First-principles data

Formula, Case, Functional, Remark, "Ga 1s binding energy shift without final-state effects, relative to the Ga average in the defect-free film [eV]", Initial-state ΔBE(Ga 1s) vs. the same atom without the defect [eV]
am-InGaZnO4, "Ga atom (with a share of the trapped electrons; neighbours O at 1.92, 1.93, 1.95 and 2.02 Å; nearest metal Zn at 3.07 Å; 1.85 Å from the defect) at an O vacancy (charge 0; the missing O was bonded to 3 In and 1 Ga; nearest metals Ga at 1.8 Å, In at 2.0 Å, In at 2.3 Å, In at 2.6 Å and Ga at 3.6 Å)", r²SCAN, not checked against measurements; a learned potential made the glass; it may ionize in a larger cell; with the core hole its sign may differ, 0.56, 0.25